Calculated properties

According to r2SCAN, tetragonal Rb$_{4}$RhO$_{4}$ in I4/m has a ρ of 4.49 g cm⁻³, an energy relative to competing phases of -69 meV per atom and a cohesive energy per atom of 3.47 eV per atom.
According to r²SCAN+rVV10, AgCoCl4 in P-1 has a ρ of 4.23 g cm⁻³, an energy relative to competing phases of 23 meV per atom and a cohesive energy per atom of 3.07 eV per atom.